HSE06+SOC predicts that holes in ZrCu$_{2}$Te$_{3}$ (C2/m) has a S (600 K, doping 1e+18 cm⁻³) of 58 μV/K, a S (600 K, doping 1e+19 cm⁻³) of 170 μV/K and a S (600 K, doping 1e+20 cm⁻³) of 109 μV/K.

HSE06 predicts that Mg 2p3/2 core electrons in MgSr$_{2}$Ge$_{2}$O$_{7}$ (P$\bar{4}$2$_{1}$m) has a binding energy E$_{B}$ (E$_{VBM}$ = 0) of 46.13 eV.

r2SCAN gives Hf$_{2}$N$_{2}$S (P6$_{3}$/mmc) (at 600 kelvin) a 3rd-order/2nd-order force ratio in percent for thermal displacements with classical statistics of 18, a Γ$_{4ph}$ as a percentage of Γ$_{total}$ for heat-carrying phonons of 7 and a percentage contribution of tunneling to thermal conductivity of 2.

r2SCAN predicts that Cu2HgSnSe2S2 (Fmm2) (remark: without LO-TO splitting) has a highest optical phonon frequency at Γ of 312 cm^-1.